Computed values

With RPBE//rev-vdW-DF2, we obtain for atomic Zr adsorbed on Al-terminated D023-ZrAl3(110) (remark: the same calculation in rev-vdW-DF2 missed its lab check) a formation energy with respect to Zr(s) of 0.34 eV.
Calculations on Al(CH₃) on the (101) face of Al/Cu-terminated θ-CuAl₂ with rev-vdW-DF2 (remark: this method missed its lab check) yield a formation energy E_f with respect to solid aluminum and gaseous CH₄ and H₂ of 0.21 eV.
With optB88-vdW//rev-vdW-DF2, we obtain for Al(N(CH₃)₂)Cl* on Al/Ru-terminated RuAl(110) (remark: the same calculation in rev-vdW-DF2 missed its lab check) a formation energy relative to Al(s), CH₄(g), NH₃(g), HCl(g) and H₂(g) of -1.87 eV.
Calculations on V_As near the interface of coherently strained Al₀.₂₅Ga₀.₇₅As on GaAs(001) (5.0 Å into the Al0.25Ga0.75As from interface 1, at a site bonded to 1 Al + 3 Ga, Fermi level at the VBM of GaAs, against grey As) with HSE (remark: one site in one model; includes a wider rearrangement of the stack; not checked against measurements) yield a ΔE_f, charge state 0 of 3.83 eV and a ΔE_f, charge state -1 of 4.44 eV.